DFT results

orthorhombic titanium disilicide [Fddd], interstitial Pd diffusion, a is the shortest and c the longest lattice vector by DFT (r2SCAN) (remark: not checked against measurements) -> barrier to long-range 3D migration 0.98 eV, E_sol of Pd at the highest saddle point (μ_Pd = E_bulk) 2.95 eV
HfZrO4 [Pc], Co migration by the interstitial mechanism, an ordered alloy, path: the lowest for long-range travel along one line, charge +3 by DFT-PBEsol (remark: a change of spin could lower the barrier; not checked against measurements) -> barrier height for migration 3.10 eV
diffusion of the pair of substitutional Cu and a vacancy on N sites in bulk rock-salt TiN by RPBE (remark: not checked against measurements) -> migration energy (E_m) 2.56 eV
orthorhombic HfAl [Cmcm], Hf interstitial (Hf_i) by DFT (r2SCAN) (remark: this method missed its lab check on diffusion in compounds; its lowest form is Hf on Al's site plus Al interstitial; a lower path may exist) -> migration energy E_m (∥ b) 1.92 eV, Q_b (formation plus migration), stoichiometric composition at 300 °C 5.98 eV, migration barrier along the b axis relative to the lowest metastable state on the path 1.57 eV
tetragonal Ti2CN [I41/amd], vacancy-assisted Al migration, ordered-alloy cell, substitutional defect at Ti as a complex with a Ti monovacancy by optB86b-vdW on r²SCAN geometries (remark: not checked against measurements; activation energies built on it missed their lab check) -> barrier to long-range 3D migration 4.25 eV, highest saddle-point energy for solute jumps, relative to the most stable solute–vacancy pair 2.50 eV
diffusion of the Ni self-interstitial in bulk fluorite NiSi2 by DFT-PBEsol (remark: not checked against measurements; a path might leave an antisite behind) -> migration energy (E_m) 1.60 eV
wurtzite aluminum nitride, interstitial Ge diffusion, path: the lowest for long-range travel within one plane, charge 0 by DFT (r2SCAN) (remark: not checked against measurements) -> barrier height for migration 1.12 eV
hexagonal ruthenium [P63/mmc], vacancy-assisted Mo migration, on the Ru sublattice, in a pair with one Ru vacancy by RPBE on r²SCAN geometries (remark: not checked against measurements) -> barrier to long-range 3D migration 2.13 eV, highest saddle-point energy for solute jumps, relative to the most stable solute–vacancy pair 1.47 eV, impurity–vacancy binding energy (positive if attractive) 0.01 eV
orthorhombic nickel monosilicide [Pnma], vacancy-assisted Cu migration, substitutional on the Si site, paired with a Si vacancy, b < a < c setting by RPBE on r²SCAN geometries (remark: not checked against measurements; activation energies built on it missed their lab check) -> activation energy for migration in the [010] direction 1.02 eV, upper bound on the barrier to 3D long-range migration, E_m 1.40 eV, highest saddle-point energy for solute jumps, relative to the most stable solute–vacancy pair 0.45 eV
silicon vacancy on the Si/Zr-terminated (111) face of ZrSi in the CrB structure, bulk-truncated surface, most stable termination by DFT (r2SCAN) (remark: this method missed its lab check on pure metals' adatoms; uses lower magnetic states in which it wasn't relaxed) -> migration energy barrier in the [1-10] direction 3.20 eV, activation energy for diffusion along [1-10] (formation + migration), stoichiometric crystal at 300 °C 5.34 eV, migration energy E_m for motion across [1-10] 3.39 eV, E_f + E_m, diffusion ⊥ [1-10], stoichiometric, 300 °C 5.53 eV
adsorbed Ru atom on Si-terminated RuSi(210) (CsCl type), bulk-truncated surface, most stable termination by DFT (r2SCAN) (remark: this method missed its lab check on pure metals' adatoms; a lower path may exist; uses lower magnetic states in which it wasn't relaxed; this ideal face wouldn't be stable in equilibrium) -> migration energy E_m for motion across [001] 3.35 eV, E_f + E_m, diffusion ⊥ [001], stoichiometric, 300 °C 4.47 eV
orthorhombic Al2Ti [Cmmm], Ti interstitial (Ti_i), axes labelled so that a is shorter than b by RPBE (remark: the same calculation in r2SCAN missed its lab check on diffusion in compounds; a lower path may exist; may not be converged with the cell's size) -> c-axis migration barrier 1.34 eV, Q∥c (formation plus migration), stoichiometric crystal at 300 °C 5.17 eV
diffusion of the W vacancy along the coincidence interface of tetragonal WSi2(110) with N-terminated TiN(111), matched at 4:9 surface cells, rotated by 0.2°, TiN strained by 1.2% and 0.4% by RPBE (remark: the same calculation in r2SCAN missed its lab check; an idealized interface) -> energy barrier to migration along [-111] 4.15 eV, E_m in the plane, perpendicular to [-111] 6.52 eV, migration barrier along the easiest direction, referenced to bulk -1.60 eV, migration barrier in the easiest direction minus the bulk's, plus the segregation energy -4.09 eV
diffusion of the interstitial C along the Σ5 (310)[001] symmetric tilt grain boundary in L12 Al3Sc by RPBE (remark: not checked against measurements) -> energy barrier to migration along [001] 1.18 eV, energy barrier to migration along [1-30] 1.75 eV, migration barrier along the easiest direction, referenced to bulk -0.57 eV, migration barrier in the easiest direction minus the bulk's, plus the segregation energy -1.32 eV
the Zr adatom on Si-terminated C49 ZrSi2(021), ideal cut by RPBE (remark: the same calculation in r2SCAN missed its lab check on pure metals' adatoms; a lower path may exist; a lower form of the defect may exist; uses lower magnetic states in which it wasn't relaxed; another, rearranged cut of this plane is lower; this ideal face wouldn't be stable in equilibrium) -> migration energy E_m for motion across [100] 1.63 eV, E_f + E_m, diffusion ⊥ [100], stoichiometric, 300 °C 3.43 eV
tetragonal ditungsten nitride [I41/amd], interstitial Ta diffusion by PBEsol on r²SCAN geometries (remark: not checked against measurements; the host's order may not be its lowest; a lower path may be missing) -> activation energy for migration in the [100] direction 1.16 eV, barrier to long-range 3D migration 1.73 eV, E_sol of Ta at the highest saddle point (μ_Ta = E_bulk) 8.76 eV, migration barrier for purely interstitial diffusion, without occupying a host lattice site 0.74 eV